Q: What does HSE give for a manganese atom occupying a carbon lattice site in zinc-blende SiC (charge state +2, 3 unpaired electrons, off-site Mn resembling a vacancy-interstitial pair) (remark: from a small supercell, whose images affect the defect strongly)?
A: The distance from Mn to C (the 3 nearest C among the neighbors of Mn and of its starting site) is 2.08 Å, the stretching force constant between Mn and C (the 3 nearest C among the neighbors of Mn and of its starting site) is 6.5 eV/Å², the distance from Mn to Si (the 3 nearest Si among the neighbors of Mn and of its starting site) is 2.20 Å, the stretching force constant between Mn and Si (the 3 nearest Si among the neighbors of Mn and of its starting site) is 12.7 eV/Å², the distance from Mn to Si (the 4th nearest Si among the neighbors of Mn and of its starting site) is 3.35 Å and the stretching force constant between Mn and Si (the 4th nearest Si among the neighbors of Mn and of its starting site) is -1.1 eV/Å².